DFT results

When the addition reaction WO2Cl2 + SiH2Cl2 → WO(SiH2ClO)Cl3 in the gas phase is calculated with ωB97X-D3(BJ), the internuclear distance R(Si-Cl) of the ruptured bond in the reaction product is 3.66 Å, the MBO of the broken Si–Cl bond in the product is 0.00, the length of the newly formed W–Cl bond in the product is 2.30 Å, the Mayer bond order of the product's new tungsten–chlorine bond is 1.07, the length of the newly formed Si–O bond in the product is 1.65 Å and the Mayer bond order of the product's new silicon–oxygen bond is 1.07. We ran B3LYP-D4/C-PCM on the intermediate in the aqueous cleavage of the Si-Cl bond of SiH(SiH3)2-Cl (a cluster model of silicon after a halogen's etch) by water (3 further explicit waters, in pure water, associative path; at this point: adduct) and found that its silicon–chlorine separation along the bond to the leaving group is 2.479 Å, its d(Si–O) of the new bond is 1.916 Å and its angle θ between the newly formed bond and the bond to the leaving group (LG) is 176 deg. When the saddle point of the gas-phase SiCl3(CH2CH2CH3) + Si(NH2)(OSiH3)3 → SiCl2(NH2)(CH2CH2CH3) + SiCl(OSiH3)3 reaction (singlet path, step 2 of 2; second reactant: a molecular model of an amino group on oxide; surface modeled: silicon oxynitride) is calculated with ωB97X-D3(BJ), the Si–Cl separation for the bond created by the reaction is 2.67 Å and the Si-Cl MBO (bond formed on reaction) is 0.41. We ran ωB97X-D3(BJ) on the saddle point for the gas-phase MoO2Cl2 + Si2Cl6 → MoO2(SiCl3)Cl + SiCl4 silylation reaction (singlet path) and found that its r_Si–Cl (forming bond) is 2.33 Å and its forming-bond Si-Cl Mayer BO is 0.65. We ran ωB97X-D3(BJ) on the gas-phase reaction Si(CH3)2(N(CH3)2)2 + SiCl(OSiH3)3 → SiCl(CH3)2(N(CH3)2) + Si(OSiH3)3(N(CH3)2) (second reactant: a molecular model of a chloride; surface modeled: silica) and found that its Si–Cl internuclear separation for the new bond in the first-listed product is 2.09 Å, its MBO of the newly formed Si–Cl bond in product 1 is 1.10, its q_Si (Hirshfeld, product 1) is 0.40 e, its distance between the newly bonded Si and N atoms in the second product is 1.69 Å, its MBO of the newly formed Si–N bond in product 2 is 1.21 and its q_Hirshfeld(Si) at the reaction site in the second product is 0.57 e. When the gas-phase metathesis [NiCl2(tmeda)] + SiH2Cl2 → [NiHCl(tmeda)] + SiHCl3 (tmeda: tetramethylethylenediamine) is calculated with ωB97X-D3(BJ), the distance between the newly bonded Si and Cl atoms in the second product is 2.03 Å, the MBO of the newly formed Si–Cl bond in product 2 is 1.22 and the partial atomic charge of silicon in the second product (Hirshfeld method) is 0.35 e. We ran ωB97X-D3(BJ) on the gas-phase oxidative addition Mo(CH2CHCH2)Cp(CO) + SiH2Cl2 → Mo(CH2CHCH2)(SiH2Cl)CpCl(CO) and found that its internuclear distance R(Si-Cl) of the ruptured bond in the reaction product is 2.74 Å, its MBO of the broken Si–Cl bond in the product is 0.16, its length of the newly formed Mo–Si bond in the product is 2.48 Å, its Mayer bond order of the product's new molybdenum–silicon bond is 0.85, its length of the newly formed Mo–Cl bond in the product is 2.49 Å and its Mayer bond order of the product's new molybdenum–chlorine bond is 0.83. We ran ωB97X-D3(BJ) on the product adduct in the gas-phase ligand-exchange reaction of MoO2Cl2 with Si2H6 to give MoH(O)2Cl and SiH3SiH2Cl (singlet) and found that its Si–Cl separation for the bond created by the reaction is 2.10 Å and its Si-Cl MBO (bond formed on reaction) is 0.96. When the transition state of the gas-phase protolysis SiH2Cl2 + HI → SiH2ClI + HCl (singlet path) is calculated with ωB97X-D3(BJ), the breaking Si–Cl bond length is 2.37 Å, the Si–Cl Mayer BO (bond being broken) is 0.61, the breaking H–I bond length is 2.23 Å, the H–I Mayer BO (bond being broken) is 0.21, the r_Si–I (forming bond) is 2.72 Å and the forming-bond Si-I Mayer BO is 0.74. When the intermediate in the aqueous cleavage of the Si-Cl bond of SiCl3-Cl by F⁻ (3 further explicit waters, etchant at 1 mol/L, associative path; at this point: adduct) is calculated with B3LYP-D4/C-PCM, the silicon–chlorine separation along the bond to the leaving group is 2.114 Å, the d(Si–F) of the new bond is 1.689 Å and the angle θ between the newly formed bond and the bond to the leaving group (LG) is 89 deg. When the gas-phase reaction SiCl3(CH2CH2CH3) + HOSiH2OSiH2OH → SiCl2(CH2CH2CH3)(OSiH2OSiH2OH) + HCl (second reactant: a molecular model of a pair of neighbouring silanols; surface modeled: silica) is calculated with ωB97X-D3(BJ), the Si–Cl interatomic distance for the bond that reacts in the first reactant is 2.04 Å, the Mayer bond index for the Si-Cl bond that reacts in the first reactant is 1.20, the Hirshfeld partial charge on the Si atom of the first reactant is 0.36 e, the length of the reacting H–O bond in the second reactant is 0.97 Å and the MBO of the reacting H–O bond in reactant 2 is 0.93. When the gas-phase reaction SiCl(CH3)3 + Si(OH)3(Si(OH)3) → Si(CH3)3(Si(OH)3) + SiCl(OH)3 (second reactant: a molecular model of an oxygen vacancy, which is an Si-Si bond; surface modeled: silica) is calculated with ωB97X-D3(BJ), the Si–Cl interatomic distance for the bond that reacts in the first reactant is 2.08 Å, the Mayer bond index for the Si-Cl bond that reacts in the first reactant is 1.09, the Hirshfeld partial charge on the Si atom of the first reactant is 0.39 e, the second-reactant Si-Si bond length for the bond that reacts is 2.32 Å, the MBO(Si–Si) for the reacting bond in the second reactant is 0.88 and the Hirshfeld stockholder charge on the Si atom where the second reactant reacts is 0.42 e. We ran ωB97X-D3(BJ) on the transition state for conversion of SiHCl3 and H2O2 into SiHCl2OOH and HCl by homogeneous vapor-phase protonolysis (singlet path) and found that its breaking Si–Cl bond length is 2.54 Å, its Si–Cl Mayer BO (bond being broken) is 0.54, its breaking H–O bond length is 1.12 Å, its H–O Mayer BO (bond being broken) is 0.55, its r_Si–O (forming bond) is 1.79 Å and its forming-bond Si-O Mayer BO is 0.85. When the gas-phase ligand exchange SiH2Cl2 + SiH2Cl2 → SiHCl3 + SiH3Cl is calculated with ωB97X-D3(BJ), the Si–Cl internuclear separation for the new bond in the first-listed product is 2.03 Å, the MBO of the newly formed Si–Cl bond in product 1 is 1.22, the q_Si (Hirshfeld, product 1) is 0.35 e, the distance between the newly bonded Si and H atoms in the second product is 1.48 Å, the MBO of the newly formed Si–H bond in product 2 is 0.95 and the partial atomic charge of silicon in the second product (Hirshfeld method) is 0.34 e. We ran ωB97X-D3(BJ) on the SiCl4 + AlI3 → SiCl3I + AlClI2 ligand-exchange transition state in the gas phase (singlet path) and found that its breaking Si–Cl bond length is 2.32 Å, its Si–Cl Mayer BO (bond being broken) is 0.70, its breaking Al–I bond length is 2.56 Å, its Al–I Mayer BO (bond being broken) is 0.79, its r_Si–I (forming bond) is 2.72 Å and its forming-bond Si-I Mayer BO is 0.70. When aqueous-phase SiH3-Cl (before any attack on the bond shown by the dash) is calculated with B3LYP-D4/C-PCM, the silicon–chlorine separation along the bond to the leaving group is 2.093 Å.